Calculated properties

Crystal; Case; Theory; Remark; Nb magnetic moment (Hirshfeld) [μ_B]; N↑ − N↓ [μ_B]
single Nb atom on freestanding graphene containing a 21.8° tilt grain boundary composed of 5-7 rings; where it lands; r2SCAN+rVV10; the spin state depends on the k-mesh; 1.23; 1